Calculated properties

## monoclinic As3PSe6 (Pm, no. 6)
r²SCAN+D3(BJ) results
remark: doubtful: the gap is so narrow that the bands may be inverted
me*: 0.14 m_e

## cubic Cs3IO (Pm-3m, no. 221)
LDA results
remark: doubtful: the gap is so narrow that the bands may be inverted
me*: 0.28 m_e

## orthorhombic Ag2S2Se2SiZn (Fmm2, no. 42)
HSE06 results
me*: 0.19 m_e

## cubic GeLiRhZr (F-43m, no. 216)
HSE06 results
remark: doubtful
me*: 1.00 m_e

## tetragonal MnO6SnSr2 (I4/m, no. 87)
HSE06 results
remark: doubtful
me*: 0.48 m_e

## monoclinic F2PtS6 (C2/m, no. 12)
HLE16 results
me*: 1.27 m_e

## Li3SO4F (P-43m)
MS-B86bl results
me*: 0.66 m_e

## orthorhombic SeTe2Zn3 (Imm2, no. 44)
MS2 results
me*: 0.11 m_e

## monoclinic Mg2OS3 (P21, no. 4)
LMBJ results
me*: 1.35 m_e

## monoclinic AsCaClO2 (P21/m, no. 11)
PBEsol results
me*: 0.76 m_e

## monoclinic Cu2NS8Sb (C2, no. 5)
r²SCAN+D3(BJ) results
remark: doubtful
me*: 1.16 m_e

## monoclinic CaFe2I6 (C2/m, no. 12)
HSE06 results
me*: 1.25 m_e

## Li2Sr2BrCl5 (P1)
AM05 results
me*: 0.40 m_e

## monoclinic Al3GaIn2P4Sb2 (Cm, no. 8)
r2SCAN results
me*: 0.15 m_e

## cubic lithium hexafluoroniobate (LiNbF6) (Fm-3m, no. 225)
r2SCAN results
remark: doubtful
me*: 5.49 m_e

## Li2MgCl4 (Cmmm)
PBEsol results
me*: 0.40 m_e

## tetragonal AlCuMg2Te4 (I-42m, no. 121)
r2SCAN results
me*: 0.18 m_e

## tetragonal Ag2GeHgTe4 (I-42m, no. 121)
HSE06 results
remark: doubtful: the gap is so narrow that the bands may be inverted
me*: 0.03 m_e

## RbK2P (Fm-3m)
LDA results
me*: 0.15 m_e

## monoclinic PbRb2S3SeTh (Pm, no. 6)
r2SCAN results
me*: 0.83 m_e

## KInSe2 (P-3m1)
PBEsol results
me*: 0.14 m_e

## Ca2AuAs (R3m)
r2SCAN results
me*: 0.49 m_e

## triclinic HfS5TeTiZr (P1, no. 1)
rVV10 results
remark: doubtful
me*: 0.68 m_e

## Zn3STe2 (P63mc)
r²SCAN+SOC results
me*: 0.16 m_e

## cubic PbSr2 (Fm-3m, no. 225)
r2SCAN results
remark: doubtful
me*: 0.51 m_e

## monoclinic BrClMg2S4Sb2 (Cm, no. 8)
SCAN results
remark: doubtful
me*: 0.44 m_e

## monoclinic Al4As3InNP (Cm, no. 8)
AM05 results
me*: 0.12 m_e

## tetragonal Cd2S4SeZn3 (I-4m2, no. 119)
r2SCAN results
me*: 0.17 m_e

## trigonal AsCaMg2P (P3m1, no. 156)
r2SCAN results
me*: 0.40 m_e

## GaAlN2 (P3m1), at 9 GPa
GLLB-SC results
me*: 0.27 m_e

## tetragonal Al2CuKSe4 (I-4, no. 82)
PBEsol results
me*: 0.15 m_e

## Ba2Ga2O5 (C2/m)
r2SCAN results
me*: 0.37 m_e